When a beryllium atom occupying a gallium lattice site (BeGa) in GaN (charge 0, spin 1/2, about C3v symmetry, nucleus: Ga with 4 N at 1.94 to 1.95 Å, 4.37 Å from the atom with the most spin, mean of 6 alike) is calculated with HSE06 (remark: the isotropic part lacks core polarization), the ⁶⁹Ga isotropic hyperfine coupling is -6.05 MHz and the axial hyperfine coupling constant b of ⁶⁹Ga (with A∥ = a + 2b) is 0.78 MHz.